Simulation summary

[Mn(C₃H₂O₄)(H₂O)₄]⁺ cation in water, octahedral, quintet, ligand bound by 2 carboxyl O; ligand, in any protonation state: malonate by ωB97M-V/SMD//B3LYP-D4 with no outer waters → intrinsic atomic orbital charge on Mn 1.71 e, intrinsic atomic orbital charge on the malonate ligand -1.24 e, mean intrinsic atomic orbital charge per water ligand 0.13 e, intrinsic atomic orbital charge on the most positive H 0.454 e, spin population on Mn 3.88
[Mn(H₂PO₄)(OH)(H₂O)₄]⁺ cation in water, octahedral, quintet, ligand bound by 1 phosphoryl O, protonated at phosphoryl O ×2; ligand, in any protonation state: phosphate by ωB97M-V/SMD//B3LYP-D4 with no outer waters → intrinsic atomic orbital charge on Mn 1.70 e, intrinsic atomic orbital charge on the H2PO4 ligand -0.69 e, mean intrinsic atomic orbital charge per water ligand 0.12 e, intrinsic atomic orbital charge on the hydroxide ligand -0.48 e, intrinsic atomic orbital charge on the most positive H 0.445 e, spin population on Mn 3.85
[Mn(H₂PO₄)(H₂O)₅]2+ (solvent: water), octahedral, quintet, ligand bound by 1 phosphoryl O, protonated at phosphoryl O ×2; ligand, in any protonation state: phosphate by ωB97M-V/SMD//B3LYP-D4 with no outer waters → intrinsic atomic orbital charge on Mn 1.76 e, intrinsic atomic orbital charge on the H2PO4 ligand -0.50 e, mean intrinsic atomic orbital charge per water ligand 0.15 e, intrinsic atomic orbital charge on the most positive H 0.461 e, spin population on Mn 3.85